DFT results

We ran LDA + Kubo-Greenwood on PBEsol geometries on Sn randomly substituted for Si in cobalt disilicide (Fm-3m) (concentration 4% on the silicon sublattice, 2.9 per 100 sites overall, frozen ions, orientationally averaged) (remark: the extrapolation to zero broadening is over 20% unsure) and found that its ρ_res is 4.1 uOhm cm and its residual resistivity per unit defect concentration is 1.4 μΩ cm per % of sites.
We ran LDA + Kubo-Greenwood on PBEsol geometries on Mg randomly substituted for Rh in metallic rhodium (Fm-3m) (12.0 defects per 100 lattice sites, static lattice, directionally averaged) and found that its ρ_res is 40.1 uOhm cm and its residual resistivity per unit defect concentration is 3.3 μΩ cm per % of sites.
We ran r2SCAN + Kubo-Greenwood on PBEsol geometries on S randomly substituted for Si in titanium disilicide (Fddd) (concentration 18% on the silicon sublattice, 11.9 per 100 sites overall, frozen ions, orientationally averaged) and found that its ρ_res is 93.3 uOhm cm and its residual resistivity per unit defect concentration is 7.8 μΩ cm per % of sites.
We ran LDA + Kubo-Greenwood on PBEsol geometries on S randomly substituted for Mo in molybdenum (Im-3m) (12.0 defects per 100 lattice sites, static lattice, directionally averaged) and found that its ρ_res is 81.9 uOhm cm and its residual resistivity per unit defect concentration is 6.8 μΩ cm per % of sites.
We ran PBEsol + Kubo-Greenwood on Cu randomly substituted for Ni in nickel monoaluminide (Pm-3m) (concentration 24% on the nickel sublattice, 11.8 per 100 sites overall, frozen ions, orientationally averaged) and found that its ρ_res is 6.3 uOhm cm and its residual resistivity per unit defect concentration is 0.53 μΩ cm per % of sites.